Computed values

According to RPBE//r2SCAN+rVV10, initially bare Mo(110), after adsorbing 7.2 S per nm² (0.84 nm² cell) (remark: r2SCAN+rVV10 missed its lab check on level shifts) has an electronic work function of 4.93 eV and a work function shift with respect to the unmodified surface of 0.55 eV.
At the PBEsol ΔSCF on r2SCAN+rVV10 geometries level, a Br atom (in Br3Hf; bonded to Hf) of the adsorbed product of the step O-H* + HfBr4 → O-HfBr3* + HBr on hydroxyl-covered monoclinic HfO2(-111) with OH densities of 2.3 nm⁻² (terminal) and 2.3 nm⁻² (bridging) (adsorbate coverage of 0.76 per nm²) (remark: its lab check passed, but had no case like this; the product may have lower forms) shows a Br 3d5/2 BE (vs. E_vac of the adsorbate-free surface, one-point calibration to experiment) of 74.00 eV.
At the r2SCAN+rVV10 level, the etch step (*O)2SiF2 + H2(g) → (*O)SiHF2 + *OH (H2 breaking the Si-O back bond; once the site has reacted with 1 HF) on a-SiO2 (4.1 OH/nm²) (Si site with initial bond lengths Si-F 1.57, 1.58 Å and Si-O 1.60, 1.61 Å, breaking the 1.61 Å bond, 1.45 nm² cell) (remark: one patch of a glass that a learned potential made; one site of one small amorphous model; the surface is metastable, as it has a lower form) shows a Si-H distance at the transition state (a bond that the reaction forms) of 1.65 Å, a O-H distance at the transition state (a bond that the reaction forms) of 1.17 Å, a scissile H–H bond length in the transition-state geometry of 1.08 Å, a silicon–oxygen separation in the transition state for the bond that breaks of 1.79 Å and a lower bound on the imaginary frequency of the transition state of 1255 cm^-1.
According to HSE06 on r2SCAN geometries, an O atom (bonded to 2 In and 1 Ga at 1.88 to 2.35 Å) in amorphous InGaZnO4 (cooled at 3 K/ps) (defect-free, quenched sample 3) (remark: such values missed their lab check; a learned potential made the glass; the sign means little, as η is near 1) has a NQCC C_Q for ¹⁷O of 4.63 MHz.